{"formula": "NaPtPuO6", "sg": "P-31c", "xc": "r2SCAN meta-GGA", "effective mass of conduction electrons within the a–b plane [m_0]": 4.0, "conduction-band effective mass along c [m_0]": 29}
{"formula": "Ba2BiCl", "sg": "R-3m, No. 166", "xc": "r2SCAN+rVV10", "effective mass of conduction electrons within the a–b plane [m_0]": 0.44, "conduction-band effective mass along c [m_0]": 0.38}
{"formula": "MgHgSe2", "sg": "Pna21", "xc": "r2SCAN+rVV10", "conduction-band effective mass along c [m_0]": 0.14, "me* along b [m_0]": 0.15, "a-axis electron effective mass [m_0]": 0.17}
{"formula": "C10H9BrO2", "sg": "P-1, No. 2", "xc": "r2SCAN+rVV10", "electron effective mass at 17° from c* [m_0]": 1.1, "effective electron mass along a direction 18° from [010] [m_0]": 6.6, "electron effective mass at 22° from the a axis [m_0]": 12}
{"formula": "Tl3NbBr2F6", "sg": "P-3m1, No. 164", "xc": "r2SCAN meta-GGA", "conduction-band effective mass along c [m_0]": 18}
{"formula": "Al2SeO6", "sg": "Pnnm", "xc": "r2SCAN meta-GGA", "me* along b [m_0]": 0.60, "conduction-band effective mass along c [m_0]": 0.71, "a-axis electron effective mass [m_0]": 1.0}
{"formula": "C11H21O2P", "sg": "P-1, No. 2", "xc": "r2SCAN+rVV10", "electron effective mass at 3° from [1−11] [m_0]": 13, "electron effective mass at 14° from [110] [m_0]": 22, "electron effective mass at 32° from [10−1] [m_0]": 40}
{"formula": "Ba2Ag2ZnO2Se2", "sg": "I4/mmm, No. 139", "xc": "r2SCAN meta-GGA", "effective mass of conduction electrons within the a–b plane [m_0]": 0.18, "conduction-band effective mass along c [m_0]": 0.17}